{"compound": "Ba4GaFeSe2", "space_group": "Pm", "method": "PBEsol", "electronic DOS in a window of about ±0.4 eV centered on the Fermi energy [states/eV per atom]": 0.834, "spin polarisation near the Fermi level [%]": -29.46, "highest spin moment of any atom [μB]": 2.351, "mixing enthalpy with respect to Cmcm Ba2GaSe and Cmcm Ba2FeSe [meV per atom]": 11.25}
{"compound": "Pt3In8Ga", "space_group": "Pm-3m", "method": "rMS-RPBEl", "electronic DOS in a window of about ±0.4 eV centered on the Fermi energy [states/eV per atom]": 0.336}
{"compound": "A15 Nb3Al", "space_group": "Pm-3n", "method": "r2SCAN", "electronic DOS in a window of about ±0.4 eV centered on the Fermi energy [states/eV per atom]": 1.209}
{"compound": "1T-niobium diselenide", "space_group": "P-3m1", "method": "MN12-SX", "electronic DOS in a window of about ±0.4 eV centered on the Fermi energy [states/eV per atom]": 0.450}
{"compound": "Y3PtGa3", "space_group": "P-1", "system": "neutral platinum on the gallium site (next to 1 Ga and 3 Pt), 28-atom cell", "method": "PBEsol", "electronic DOS in a window of about ±0.4 eV centered on the Fermi energy [states/eV per atom]": 0.726}
{"compound": "Ru4Pt3", "space_group": "I4/mmm", "system": "neutral Pt-on-Ru antisite (site 2 of 2), 35-atom cell", "method": "PBEsol", "electronic DOS in a window of about ±0.4 eV centered on the Fermi energy [states/eV per atom]": 0.907}
{"compound": "Ca2IrAgC", "space_group": "P4/mmm", "system": "neutral iridium vacancy defect, 30-atom cell", "method": "HSEsol", "electronic DOS in a window of about ±0.4 eV centered on the Fermi energy [states/eV per atom]": 0.279}
{"compound": "Fe6PtPdNi2", "space_group": "P4mm", "system": "substitutional chromium on the iron site (site 3 of 6), 8.33% Cr", "method": "WC", "remark": "doubtful: the run may have ended in a false, metastable or unconverged electronic or spin state", "electronic DOS in a window of about ±0.4 eV centered on the Fermi energy [states/eV per atom]": 1.001, "spin polarisation near the Fermi level [%]": -25.73, "net spin magnetization integrated over the cell [μB]": 35.26}
{"compound": "Zr4CN2", "space_group": "Imma", "method": "MS1", "electronic DOS in a window of about ±0.4 eV centered on the Fermi energy [states/eV per atom]": 0.315}
{"compound": "Mn4N3", "space_group": "I4/mmm", "system": "Cr substituting for Mn (5-fold site), 1 in 20", "method": "r2SCAN", "electronic DOS in a window of about ±0.4 eV centered on the Fermi energy [states/eV per atom]": 0.363, "spin polarisation near the Fermi level [%]": 45.94, "net spin magnetization integrated over the cell [μB]": 2.812, "highest spin moment of any atom [μB]": 3.497}
{"compound": "Ti2FeIr2PdGa2", "space_group": "P-4m2", "method": "PBEsol", "electronic DOS in a window of about ±0.4 eV centered on the Fermi energy [states/eV per atom]": 0.415}
{"compound": "CaNiIn4", "space_group": "Cmcm", "method": "r2SCAN+rVV10", "electronic DOS in a window of about ±0.4 eV centered on the Fermi energy [states/eV per atom]": 0.361}
{"compound": "NiRh2Al3", "space_group": "P-3m1", "system": "neutral nickel on the rhodium site, 36-atom cell", "method": "PBEsol", "electronic DOS in a window of about ±0.4 eV centered on the Fermi energy [states/eV per atom]": 0.521}
{"compound": "YPd4P2", "space_group": "C2/m", "system": "Ni substituting for Pd (site 2 of 2), 1 in 16", "method": "HSE06", "electronic DOS in a window of about ±0.4 eV centered on the Fermi energy [states/eV per atom]": 0.293}
{"compound": "Pt2Cu3", "space_group": "P42/m", "method": "optB88-vdW", "electronic DOS in a window of about ±0.4 eV centered on the Fermi energy [states/eV per atom]": 0.617}
{"compound": "VW4CN4", "space_group": "P3m1", "system": "neutral tungsten vacancy defect (site 4 of 4), 40-atom cell", "method": "PBEsol", "electronic DOS in a window of about ±0.4 eV centered on the Fermi energy [states/eV per atom]": 0.339}
{"compound": "Zr3Pt2PdZn3", "space_group": "P31m", "system": "substitutional aluminum on the zinc site, 1 in 9", "method": "r2SCAN+SOC", "electronic DOS in a window of about ±0.4 eV centered on the Fermi energy [states/eV per atom]": 0.566}
{"compound": "NbMn4P2", "space_group": "P42/mnm", "system": "(001) surface, 9.0 Å film", "method": "PBEsol", "electronic DOS in a window of about ±0.4 eV centered on the Fermi energy [states/eV per atom]": 1.071}
{"compound": "YCu4Ga6", "space_group": "P-6m2", "system": "substitutional aluminum on the gallium site (12-fold site), 1 in 18", "method": "PBEsol", "electronic DOS in a window of about ±0.4 eV centered on the Fermi energy [states/eV per atom]": 0.318}
{"compound": "Nb2AlC MAX phase", "system": "substitutional iron on the niobium site, 1 in 16", "method": "HSE06", "electronic DOS in a window of about ±0.4 eV centered on the Fermi energy [states/eV per atom]": 0.286, "spin polarisation near the Fermi level [%]": -4.32, "net spin magnetization integrated over the cell [μB]": 3.706, "highest spin moment of any atom [μB]": 3.369}
{"compound": "V2FeGa", "space_group": "Ama2", "system": "neutral vanadium vacancy defect (site 2 of 2), 32-atom cell", "method": "HSE06", "electronic DOS in a window of about ±0.4 eV centered on the Fermi energy [states/eV per atom]": 0.517}
{"compound": "HfZr6In", "space_group": "P4/mmm", "system": "neutral zirconium vacancy defect (next to 4 Hf and 8 Zr), 32-atom cell", "method": "r2SCAN", "electronic DOS in a window of about ±0.4 eV centered on the Fermi energy [states/eV per atom]": 1.165}
{"compound": "SrVNiAs2", "space_group": "I-4m2", "method": "PBEsol", "electronic DOS in a window of about ±0.4 eV centered on the Fermi energy [states/eV per atom]": 0.571, "spin polarisation near the Fermi level [%]": 38.22, "highest spin moment of any atom [μB]": 1.041}
{"compound": "Hf5NbIn2", "space_group": "C2/m", "system": "substitutional tin on the indium site, 1 in 8", "method": "r2SCAN+rVV10+SOC", "electronic DOS in a window of about ±0.4 eV centered on the Fermi energy [states/eV per atom]": 0.801}
{"compound": "RhCoNiAl", "space_group": "I-4m2", "system": "neutral rhodium vacancy defect, 32-atom cell", "method": "PBEsol", "electronic DOS in a window of about ±0.4 eV centered on the Fermi energy [states/eV per atom]": 1.143, "spin polarisation near the Fermi level [%]": -43.96, "net spin magnetization integrated over the cell [μB]": 16.43, "highest spin moment of any atom [μB]": 1.382}
{"compound": "CaPt6B2", "space_group": "P-31m", "system": "neutral Ca interstitial, 27-atom cell", "method": "PBEsol", "electronic DOS in a window of about ±0.4 eV centered on the Fermi energy [states/eV per atom]": 0.300}
{"compound": "NiAgAl3", "space_group": "P3m1", "system": "neutral Ag-on-Ni antisite, 45-atom cell", "method": "LDA", "electronic DOS in a window of about ±0.4 eV centered on the Fermi energy [states/eV per atom]": 0.230}
{"compound": "NbSi4C5", "space_group": "I-4m2", "system": "substitutional boron on the carbon site (site 2 of 3), 1 in 25", "method": "PBEsol", "electronic DOS in a window of about ±0.4 eV centered on the Fermi energy [states/eV per atom]": 0.250}
{"compound": "HfZr5P6", "space_group": "C2/m", "system": "substitutional tungsten on the zirconium site (site 3 of 3), 1 in 15", "method": "vdW-DF2", "electronic DOS in a window of about ±0.4 eV centered on the Fermi energy [states/eV per atom]": 0.533}
{"compound": "MoSi7C8", "space_group": "I-4m2", "system": "neutral carbon on the silicon site (site 2 of 2), 32-atom cell", "method": "HSE06", "electronic DOS in a window of about ±0.4 eV centered on the Fermi energy [states/eV per atom]": 0.015, "net spin magnetization integrated over the cell [μB]": 4, "highest spin moment of any atom [μB]": 1.170}
{"compound": "Pt7Ge", "space_group": "Fm-3m", "system": "neutral Pt-on-Ge antisite, 32-atom cell", "method": "r2SCAN+SOC", "electronic DOS in a window of about ±0.4 eV centered on the Fermi energy [states/eV per atom]": 1.045}
{"compound": "LaFe5Al7", "space_group": "C2", "system": "Pb substituting for Al (next to 7 Al, 6 Fe and 1 La), 1 in 14", "method": "r2SCAN", "electronic DOS in a window of about ±0.4 eV centered on the Fermi energy [states/eV per atom]": 0.501, "spin polarisation near the Fermi level [%]": -32.99, "net spin magnetization integrated over the cell [μB]": 21.28, "highest spin moment of any atom [μB]": 2.639}